{"formula": "ZrHf3S2Se6", "sg": "P1, triclinic", "case": "neutral vacant selenium site (site 4 of 4), 36-atom supercell, elemental reference states", "xc": "TM", "remark": "doubtful: it includes the strain energy of another functional's geometry", "formation energy [eV]": 3.2}
{"formula": "InLi2RbCl6", "sg": "R-3, rhombohedral", "case": "neutral interstitial hydrogen atom, 30-atom supercell, elemental reference states", "xc": "DFT-r2SCAN", "formation energy [eV]": 2.0}
{"formula": "SrBa2Br6", "sg": "P31m, trigonal", "case": "neutral strontium interstitial, 27-atom supercell, elemental reference states", "xc": "DFT-r2SCAN", "remark": "doubtful", "formation energy [eV]": 2.4}
{"formula": "Sr7Pd2Ag2", "sg": "Imm2", "case": "neutral Sr vacancy (next to 3 Ag and 2 Pd), 33-atom cell, from the pure elements", "xc": "DFT-r2SCAN", "remark": "doubtful: a label or description may not fit the structure that was computed", "formation energy [eV]": 1.2}
{"formula": "ZrMoSeTe3", "sg": "P3m1", "case": "neutral Mo vacancy, 24-atom cell, from the pure elements", "xc": "PET-OMAD-S (machine-learned potential)", "remark": "doubtful: it includes the strain energy of another functional's geometry", "formation energy [eV]": 2.8}
{"formula": "RuSc2LiO6", "sg": "P21/c, monoclinic", "case": "neutral vacant oxygen site (site 2 of 3), 40-atom supercell, elemental reference states", "xc": "SevenNet-0 (machine-learned potential)", "remark": "not the ground state", "formation energy [eV]": 2.6}
{"formula": "SnZnNbTi", "sg": "Pmmm, orthorhombic", "case": "neutral vacant niobium site, 32-atom supercell, elemental reference states", "xc": "DFT-PBEsol", "formation energy [eV]": 0.9}
{"formula": "VSiSb", "sg": "P4/nmm", "case": "neutral Si-on-Sb antisite, 24-atom cell, from the pure elements", "xc": "DFT-r2SCAN", "formation energy [eV]": 0.2}
{"formula": "Co8Ti", "sg": "I4/mmm, tetragonal", "case": "neutral vacant cobalt site (next to 10 Co and 2 Ti), 27-atom host supercell, Ti-rich regime", "xc": "DFT-r2SCAN", "remark": "doubtful", "formation energy [eV]": 1.5}
{"formula": "SnPt3SSe7", "sg": "P3m1", "case": "neutral Se vacancy (site 5 of 7), 48-atom cell, from the pure elements", "xc": "OFR2", "remark": "doubtful: it includes the strain energy of another functional's geometry", "formation energy [eV]": 2.2}
{"formula": "SnHf2MoS8", "sg": "C2/m", "case": "neutral S vacancy (next to 2 Hf and 1 Mo), 24-atom cell, from the pure elements", "xc": "PET-MAD-S 1.6 (machine-learned potential)", "formation energy [eV]": 2.2}
{"formula": "Pt4Y2Ge3Si", "sg": "P-4m2, tetragonal", "case": "neutral interstitial hydrogen atom, 30-atom supercell, elemental reference states", "xc": "optB88-vdW", "remark": "doubtful: it includes the strain energy of another functional's geometry", "formation energy [eV]": 0.4}
{"formula": "Zn5MgS5Te", "sg": "P3m1, trigonal", "case": "neutral sulfur-on-tellurium antisite, 48-atom supercell, elemental reference states", "xc": "r2SCAN+D4", "formation energy [eV]": -1.5}
{"formula": "Sn2AlPt9", "sg": "P4/mmm, tetragonal", "case": "neutral aluminum-on-tin antisite, 24-atom supercell, elemental reference states", "xc": "r2SCAN+rVV10+SOC", "remark": "doubtful: it includes the strain energy of another functional's geometry", "formation energy [eV]": -1.0}
{"formula": "Ga2Rh3La", "sg": "P6/mmm, hexagonal", "case": "neutral vacant lanthanum site, 36-atom supercell, elemental reference states", "xc": "PET-OMAD-S (machine-learned potential)", "formation energy [eV]": 4.0}
{"formula": "Y4N2STe2", "sg": "C2/m, monoclinic", "case": "neutral interstitial hydrogen atom, 27-atom supercell, elemental reference states", "xc": "DFT-PBEsol", "formation energy [eV]": 0.0}